crystal & system & theory & remark & result \\
\hline
TaNi$_{3}$ on a ZnSe(001) substrate & - & r2SCAN with HSE06 band edges & this method failed its lab check & Schottky barrier height for electrons 1.39 eV; Schottky barrier height for holes 0.90 eV \\
Ge in place of Si at the interface of NiSi(010) on Si(001) & 1.69×10¹⁴ per cm² & DFT-r2SCAN & an idealized interface; this method failed its lab check & electron injection barrier at the contact 0.50 eV; hole barrier height 0.28 eV \\
MgCu2-type ZrW$_{2}$(110)/tetragonal Si$_{3}$Ge(112) [diamond structure (110)] interface & - & r2SCAN+rVV10 with HSE06 band edges & this method failed a lab check: a barrier's change between two metals on one substrate & Schottky barrier height for electrons 0.22 eV; Schottky barrier height for holes 0.60 eV \\
hexagonal Cd(0001)/cubic CsBr(110) interface & - & r2SCAN+rVV10 with HSE06 band edges & this method failed a lab check: a barrier's change between two metals on one substrate & Schottky barrier height for electrons 2.41 eV; Schottky barrier height for holes 3.16 eV \\
Ti on a BeTe(001) substrate & - & r2SCAN with HSE06 band edges & this method failed a lab check: a barrier's change between two contacts on one III–V crystal; this method failed a lab check: a barrier's change between two nitrides or other such compounds on Si or Ge & Schottky barrier height for electrons 1.61 eV; Schottky barrier height for holes 0.80 eV \\
YGe on a 3C-SiC(001) substrate & - & r2SCAN with HSE06 band edges & this method failed its lab check & Schottky barrier height for electrons 0.50 eV; Schottky barrier height for holes 1.72 eV \\
Cu3Au-type HfIr$_{3}$(110)/pyrochlore-type La$_{2}$Zr$_{2}$O$_{7}$(110) interface & - & r2SCAN+rVV10 with HSE06 band edges & this method failed a lab check: a barrier's change between two metals on one substrate & Schottky barrier height for electrons 1.98 eV; Schottky barrier height for holes 3.57 eV \\
TaSe$_{2}$/1L-WSe$_{2}$ contact & - & r2SCAN+rVV10 with HSE06 band edges & this method failed a lab check: a barrier's change between two contacts, against spectra & Schottky barrier height for electrons 1.814 eV; Schottky barrier height for holes -0.064 eV \\